First-principles data

When the scandium zirconium indium boride ScZr$_2$InB [P4/mmm] is calculated with r2SCAN, the density of states at the Fermi energy is 0.49 per eV per atom. When intermetallic AgIn$_3$ [Pm$\bar{3}$m] is calculated with r2SCAN, the density of states at the Fermi energy is 0.35 per eV per atom. When TaRh5Al4 [P4/mmm] is calculated with r2SCAN, the density of states at the Fermi energy is 0.26 per eV per atom. We ran r2SCAN on intermetallic PtCu$_3$ [I4/mmm] and found that its density of states at the Fermi energy is 0.29 per eV per atom. We ran r2SCAN on SrAu2Sn2 [I4/mmm] and found that its density of states at the Fermi energy is 0.33 per eV per atom. We ran r2SCAN on the lanthanum nickel silicide LaNi$_{10}$Si$_2$ [P4/nmm] and found that its density of states at the Fermi energy is 0.57 per eV per atom. When intermetallic Sc$_2$HfCo [Cmcm] is calculated with r2SCAN, the density of states at the Fermi energy is 0.67 per eV per atom. When Y4Nb2In3C3 [C2/c] is calculated with r2SCAN, the density of states at the Fermi energy is 0.39 per eV per atom. We ran r2SCAN on intermetallic MgNi$_2$Cu [I4/mmm] and found that its density of states at the Fermi energy is 0.56 per eV per atom. When intermetallic Fe$_4$Co [Fmmm] is calculated with r2SCAN, the density of states at the Fermi energy is 0.47 per eV per atom. When LaYMo$_2$Si$_2$C [Cm] is calculated with r2SCAN, the density of states at the Fermi energy is 0.22 per eV per atom. We ran r2SCAN on intermetallic Ba$_7$PdAu$_4$ [Cm] and found that its density of states at the Fermi energy is 0.65 per eV per atom. We ran r2SCAN on intermetallic MgCuAg [P4/nmm] and found that its density of states at the Fermi energy is 0.29 per eV per atom. When Yb2Sn [P63/mmc] is calculated with r2SCAN, the density of states at the Fermi energy is 0.73 per eV per atom. We ran r2SCAN on L21 Co$_2$FeSi and found that its density of states at the Fermi energy is 0.17 per eV per atom. When the calcium nickel germanide Ca$_2$NiGe$_2$ [C2/m] is calculated with r2SCAN, the density of states at the Fermi energy is 0.44 per eV per atom. We ran r2SCAN on Sr2NiBiN [P4/mmm] and found that its density of states at the Fermi energy is 0.32 per eV per atom. When intermetallic Mg$_6$Cu$_2$Ag [Immm] is calculated with r2SCAN, the density of states at the Fermi energy is 0.28 per eV per atom. When intermetallic SrIr$_3$ [R$\bar{3}$m] is calculated with r2SCAN, the density of states at the Fermi energy is 0.98 per eV per atom. When the lanthanum yttrium gallium oxide La$_2$YGaO [P4/mmm] is calculated with r2SCAN, the density of states at the Fermi energy is 0.63 per eV per atom. When intermetallic NbVWMo [F$\bar{4}$3m] is calculated with r2SCAN, the density of states at the Fermi energy is 0.72 per eV per atom. We ran r2SCAN on intermetallic Mg$_3$Ag$_4$Ga [Immm] and found that its density of states at the Fermi energy is 0.27 per eV per atom. We ran r2SCAN on RhGe4P4 [P1] and found that its density of states at the Fermi energy is 0.35 per eV per atom. When intermetallic Ti$_6$MnCo$_5$ [Immm] is calculated with r2SCAN, the density of states at the Fermi energy is 0.55 per eV per atom.